Computed values

PBEsol on HSE06 geometries run on m-hafnium oxide, tungsten replacing hafnium next to an oxygen vacancy, charge +1, spin 1/2, on the O site with 4 Hf at a mean 2.20 Å, about C1 symmetry, nucleus: W with 6 O at 1.94 to 2.21 Å, part of the defect and with the most spin (remark: transition-metal guests' couplings missed their lab check; much of the isotropic part may be the PAW potential's error; the PAW potential made test molecules' isotropic parts too large; the orbital term is left out, and may be large; the isotropic part lacks core polarization) finished: isotropic hyperfine parameter a for ¹⁸³W = -92.3 MHz
PBE0-D3(BJ)//ωB97X-D3(BJ) run on gas-phase dissociation SbH2(OSiMe3) → SbH(OSiMe3) + H (remark: not checked against measurements) finished: ΔE_diss(0 K) = 2.61 eV
r2SCAN run on quartz (silica) in P3_221, carbon replacing oxygen next to a potassium interstitial, total magnetic moment 0 μB for q = +3 and 1 μB for q = +2 (remark: it has rearranged away from the named sites; the same atoms are lower as another defect; a lower electronic state was found; the pair isn't bound at some charges; an unsure charge correction; such values missed their lab check) finished: Franck–Condon energy E_FC in final charge state +3, from the ground-state geometry of initial charge state +2 = 1.68 eV, Franck–Condon energy E_FC in final charge state +2, from the ground-state geometry of initial charge state +3 = 2.22 eV
r2SCAN+rVV10//rev-vdW-DF2 run on the reaction HI* → H* + I* on Ru(0001) precovered with 11.8 O per nm², 1.02 nm² cell (remark: not checked against measurements) finished: reaction energy relative to isolated adsorbed species, without coadsorbate interactions = -0.99 eV
a mean-field microkinetic model on RPBE//rev-vdW-DF2 (worse than guessing on published processes) run on thermal ALD of Mo5Si3 on Si-terminated Mo5Si3(110) using MoF6 and then SiH3CH3, doses: 10 Pa for 2 s then 100 Pa for 10 s, with 5 s purges (remark: this model missed its lab check; saturation is unsure, as dense layers rebuild the surface; no growth of Mo5Si3, with solid C favoured; that may be false, as this functional puts deposition too far uphill) finished: net Mo atom uptake per ALD cycle at 400 °C = 0.00 atoms/nm², net Si atom uptake per ALD cycle at 400 °C = 0.00 atoms/nm²
DD-PBE0 on HSE06 geometries run on quartz-type germanium dioxide, nitrogen replacing oxygen next to yttrium replacing germanium, charge 0, spin 1, about C1 symmetry, nucleus: Ge with 3 O at 1.74 Å and 1 N at 1.87 Å, 1.87 Å from the atom with the most spin finished: ⁷³Ge quadrupolar coupling constant = -13.6 MHz, Voronoi spin population of the atom = 0.004 electrons
DD-PBE0 on HSE06 geometries run on ZrSiO4 in I41/amd, Al on Si's site next to P on Si's site, charge +1, spin 1/2, about Cs symmetry, nucleus: P with 4 O at 1.54 Å, part of the defect, 5.24 Å from the atom with the most spin finished: Voronoi spin population of the atom = 0.000 electrons
transition-state theory on RPBE with PBEsol's prefactor run on isolated Au adatom at the A step of stepped Pt(111) (square microfacet) (remark: the same calculation in r2SCAN+rVV10 missed its lab check on barriers) finished: intralayer hop rate per path on the terrace, 25 °C = 5e+09 s⁻¹, intralayer hop rate per path on the terrace, 100 °C = 1.5e+10 s⁻¹, intralayer hop rate per path on the terrace, 250 °C = 5.6e+10 s⁻¹